gamma-Mg17Al12 (310); r2SCAN; surface energy σ: 0.83 J m⁻²
rhombohedral RbYSe2 (R-3m); r2SCAN+rVV10; D_calc: 4.57 g/cm^3; energy above the convex hull of competing phases: -172 meV atom⁻¹; cohesive energy per atom: 4.69 eV/atom
orthorhombic HgZn2Se2S (Cmc21); HSE06 with spin-orbit coupling where it matters, averaged at 300 K, over all directions; ⟨mh*⟩ (HSE06): 0.73 mₑ
trigonal KLa2Se3 (P-3m1); r2SCAN+rVV10; shear modulus μ: 26 GPa; elastic modulus: 66 GPa
Zr3Ru (I-42m), (110) surface, slab: large; r2SCAN; H2O adsorption energy (r2SCAN): -1.10 eV; NH3 adsorption energy (r2SCAN): -1.26 eV; r2SCAN adsorption energy difference (H2O minus NH3): 0.163 eV
tetragonal TiAl2Si (I-4m2); r2SCAN; total magnetic moment per atom: 0.00 μ_B/atom
cubic Sc3GaO6 (111) (Ia-3); G₀W₀@r2SCAN, with the vacuum from r2SCAN; G₀W₀ ionization energy (IE) of the lowest-energy facet: 7.94 eV; G0W0 electron affinity of the most stable surface: 2.97 eV
trigonal Ba3Bi2MgO9 (01-11) (P-3m1); r2SCAN+rVV10; surface energy σ: 1.22 J m⁻²
NaCl-type tin(II) selenide (110); r2SCAN; r²SCAN adsorption energy E_ads of molecularly adsorbed CO2: -0.16 eV
cubic La12Ni6Pb (Im-3); r2SCAN+rVV10; D_calc: 7.01 g/cm^3; energy above the convex hull of competing phases: -7 meV atom⁻¹; cohesive energy per atom: 4.68 eV/atom; DOS at the Fermi level: 1.09 per eV per atom
monoclinic Pb4(CO3)Br6·H2O (012) (P21/m); r2SCAN+rVV10; E_vac − E_VBM (semilocal DFT): 6.31 eV; semilocal EA: 2.94 eV
orthorhombic Ti2Si3 (001) (Pmmn); r2SCAN; surface energy σ: 1.87 J m⁻²
tetragonal MgZnTe2 (P-4m2), Sn substituting for Te (Sn_{Te}); r2SCAN+rVV10, against HSE06's band edges; EC − ED: 1.88 eV; acceptor ionisation energy (EA − EV): 1.32 eV; distance of the deepest charge transition level from the closer band edge: 1.23 eV
ZnGaPS (R3m); QSGW with the vertex; bandgap Eg (QSGW + vertex): 3.15 eV; vertex-corrected QSGW direct band gap: 3.15 eV
Fe3CoAl4 (P4/mmm), (103) surface; r2SCAN; surface energy σ: 2.24 J m⁻²
tetragonal CdSnSb2 (I-42d); r2SCAN+rVV10, for its lowest face; E_surf: 0.56 J m⁻²; surface ionization energy: 4.80 eV
Cu3Nb2O8 (P-1); PBEsol; ΔEf: -1.67 eV/atom
cubic Fe64NiSi63 (Pm-3m); r2SCAN; ΔEf: -0.27 eV/atom
tetragonal BiIn3Se2 (I4/mmm); r2SCAN+rVV10; D_calc: 7.36 g/cm^3; energy above the convex hull of competing phases: 61 meV atom⁻¹; cohesive energy per atom: 3.04 eV/atom; DOS at the Fermi level: 0.32 per eV per atom
trigonal AlSiTe3 (P-31m); HSE06; total magnetic moment per atom: 0.00 μ_B/atom
tetragonal In2TeSe4 (I4/m); r2SCAN; D_calc: 5.35 g/cm^3; energy above the convex hull of competing phases: 0 meV atom⁻¹; cohesive energy per atom: 2.95 eV/atom
Cs2SeS (P21/c), (10-2) surface; r2SCAN; surface energy σ: 0.08 J m⁻²
tetragonal LaCoGe (P4/nmm); r2SCAN; highest magnetic moment on any atom: 1.48 μB; μ0M: 0.00 T; absolute DOS spin polarization at EF: 0.00 %
SbSi15F64 (P-43m), (111) surface; r2SCAN+rVV10; surface energy σ: 0.13 J m⁻²